DFT results

[PBEsol ΔSCF on r2SCAN+rVV10 geometries] bare (10-10) facet of hexagonal wurtzite ZnO, surface Zn atom (bonded to 3 O, and to N of the adsorbate; 0.3 Å above the adsorbate-free surface's top heavy atom) beside the adsorbed product of the step SiH2(NEt2)2 → SiH2(NEt2)* + NEt2*, coverage 0.75 per nm² (remark: its lab check passed, but had no case like this; the product may have lower forms): core-level Zn 2p3/2 binding-energy shift (relative to the substrate's own line) = 0.85 eV